## a-InGaZnO4 (low density, 4.75 g/cc), O atom (bonded to 1 In, 1 Ga and 1 Zn at 1.87 to 2.10 Å), non-defective cell, melt-quench realization 7
LAK on r2SCAN geometries results
remark: such values missed their lab check; a learned potential made the glass
¹⁷O C_Q: 4.60 MHz